PtHfS2Se2 (Pm), 2D form, 2-layer stack; r²SCAN; calculated band gap: 0.51 eV
CuSrP (P63/mmc), neutral Cu on the P site, 24-atom supercell, referenced to the pure elements; r²SCAN; defect formation energy: 3.51 eV
LiAsSe2 (C2/m), Si substitutional on As, 1 of 8 replaced; r²SCAN; substitution energy: 0.16 eV
(0001)-oriented A7 elemental antimony surface, 11.0 Å thick layer; PBEsol; density of states within about 0.2 eV of the Fermi level: 0.091 states/eV per atom
Sb8Se6Te5S, sheet; HSE06 (remark: doubtful: a label or description may not fit the structure that was computed); calculated band gap: 0.94 eV
ScTeCl, Si substituting for Sc in a sheet, under +1% of biaxial strain in its plane, 14.3% Si; MS2; net spin moment of the cell: 1 μB; largest spin moment on one atom: 0.224 μB
(110)-oriented fluorite cadmium difluoride surface (Fm-3m), 3.8 Å thick layer; PBE0@PBE; ionization energy: 9.90 eV; vs experimental value: CdF2 (Fm-3m): ionisation energy 11.7 eV (photoemission threshold, UPS)
niobium monoarsenide (I41md), P substitutional on As, 1 of 18 replaced; r²SCAN; lattice constant a: 3.452 Å; mean distance from the doped site to its 6 nearest neighbours: 2.576 Å; change in volume per atom: -0.520 %